First-principles data

crystal	space group	system	method	remark	result	expt.
PbCO4	#125	-	DFT-r2SCAN	-	DOS near EF (about ±0.4 eV) 0.665 states/eV per atom	-
WMoAl10	#149	4 GPa	RPBE+SOC	-	DOS near EF (about ±0.4 eV) 0.192 states/eV per atom	-
TaZn2	#194	biaxial ε∥ = -1%, (0001) plane	DFT-PBE	doubtful	DOS near EF (about ±0.4 eV) 0.507 states/eV per atom	-
Hf2ZrTaO8	#25	biaxially strained by +1% in the (001) plane, cell otherwise fixed	DFT-PBEsol	doubtful	DOS near EF (about ±0.4 eV) 0.290 states/eV per atom	-
WReO6	#123	-	LAK	doubtful	DOS near EF (about ±0.4 eV) 0.167 states/eV per atom	-
Ti6CN5	#12	-	DFT-PBE	-	DOS near EF (about ±0.4 eV) 0.375 states/eV per atom	-
Nb5As6	#193	-	DFT-PBE	-	DOS near EF (about ±0.4 eV) 0.562 states/eV per atom	-
InB3N4	#12	-	r²SCAN+D3(BJ)	-	DOS near EF (about ±0.4 eV) 0.086 states/eV per atom	-
TlCrS2	#166	-	DFT-PBE	not the ground state; doubtful	DOS near EF (about ±0.4 eV) 0.583 states/eV per atom	-
ThB12	Fm-3m	at 5 GPa	DFT-PBEsol	-	DOS near EF (about ±0.4 eV) 0.127 states/eV per atom	-
SnPbGa2P2As2	#8	-	DFT-r2SCAN	-	DOS near EF (about ±0.4 eV) 0.303 states/eV per atom	-
Ru8CuAl7	I4/mmm	+1.5% biaxial strain in the (001) plane	BLYP	-	DOS near EF (about ±0.4 eV) 0.855 states/eV per atom	-
GaB5N3P3	#156	4.5 GPa	DFT (LDA)	-	DOS near EF (about ±0.4 eV) 0.103 states/eV per atom	-
TaWMo2Se8	#187	biaxial ε∥ = -1.6%, (0001) plane	PBE+D3(BJ)	-	DOS near EF (about ±0.4 eV) 0.216 states/eV per atom; total energy per atom referenced to zero strain 7.507 meV atom⁻¹; ⟨σ∥⟩ (tension positive) -3.695 GPa	-
CoNi3Si8	#12	+0.5% axial strain in the [010] direction	DFT-PBE	-	DOS near EF (about ±0.4 eV) 0.193 states/eV per atom	-
HfTiV2O8	Imm2	+1.6% biaxial strain in the (001) plane	DFT (LDA)	-	DOS near EF (about ±0.4 eV) 0.383 states/eV per atom; electron spin polarization in an energy window around EF 68.88 %; largest local spin magnetic moment μ_spin 0.744 Bohr magnetons; total energy per atom referenced to zero strain 6.372 meV atom⁻¹; ⟨σ∥⟩ (tension positive) 6.392 GPa	-
CuCdO2	#129	-	DFT-PBEsol	-	DOS near EF (about ±0.4 eV) 0.422 states/eV per atom	-
B2 MgAg	Pm-3m	on the lattice of MgMn	WC	-	DOS near EF (about ±0.4 eV) 0.283 states/eV per atom	-
PbSi5C5Sn	#156	biaxial ε∥ = -0.8%, (0001) plane	rev-vdW-DF2	-	DOS near EF (about ±0.4 eV) 0.128 states/eV per atom; total energy per atom referenced to zero strain 2.484 meV atom⁻¹; ⟨σ∥⟩ (tension positive) -3.628 GPa	-
PdCo	#166	-	DFT-r2SCAN	not the ground state	DOS near EF (about ±0.4 eV) 1.240 states/eV per atom; largest local spin magnetic moment μ_spin 2.140 Bohr magnetons	PdCo (phase not stated): ordered moment = 2 μB (for Co, neutron diffraction)
Nb3Ru6Co2Ni	#25	12 GPa	DFT-PBEsol	-	DOS near EF (about ±0.4 eV) 0.954 states/eV per atom	-
HfZrTi2Se8	Pmm2	-	DFT-PBEsol	doubtful: the average over energy may be far from the value at the Fermi level itself, and can even change the other way	DOS near EF (about ±0.4 eV) 0.344 states/eV per atom	-
Ga3Al3N5P	P3m1	-	DFT-PBEsol	-	DOS near EF (about ±0.4 eV) 0.058 states/eV per atom	-
MnP-type iron arsenide	#62	-	LAK	doubtful: the average over energy may be far from the value at the Fermi level itself, and can even change the other way	DOS near EF (about ±0.4 eV) 0.165 states/eV per atom	-